Compound, Space group, Method, Magnetization M [μB/atom]
Cu₈Zn₇Mo₁₂O₄₈, "P1, #1", r²SCAN+U, 0.0
Ra₂CuO₃, "Immm, #71", r²SCAN, 0.0
Rb2MnGeTe4, I-42m, r²SCAN+rVV10, 0.0
MgCr2O4, Cmcm, r²SCAN+U, 0.0
Cr6C2N, P-31m, r²SCAN, 0.0
nickel selenate, "Pmn2₁, #31", r²SCAN+U, 0.0
La₄ZnAl, "C2/m, #12", r²SCAN, 0.4
Rb₄ScNp₃S₈, "R3̄m, #166", r²SCAN+rVV10, 0.8
niobium ditelluride, "R3̄m, #166", r²SCAN+rVV10, 0.0
Ba₂HfVO₆, "I4/mmm, #139", r²SCAN+U, 0.0
Ti₅Bi, "Cmmm, #65", r²SCAN, 0.0
Rb₃LiPu₂O₉, "P3̄m1, #164", r²SCAN+U, 0.0
NiPt₁₂Ga₃, "P4/mmm, #123", r²SCAN, 0.0
Cr₄P₃, "Cmcm, #63", r²SCAN, 0.0
ScNpO₄, "Cmmm, #65", r²SCAN, 0.0
RbNaAgF6, C2, r²SCAN, 0.1